Simulation summary

HSE06 on r²SCAN geometries predicts that an O atom (bonded to 1 In, 1 Ga and 1 Zn; 2.79 Å from the defect) at an O vacancy holding one H (charge +1; as H on metal; the missing O was bonded to 1 In, 1 Ga and 2 Zn; nearest metals Ga at 1.9 Å, Zn at 2.1 Å, Zn at 2.5 Å, In at 2.6 Å and Ga at 3.5 Å) in melt-quenched amorphous InGaZnO4 (quench rate 3 K/ps) (remark: such values missed their lab check; a learned potential made the glass) has a C_Q(¹⁷O) of 5.51 MHz.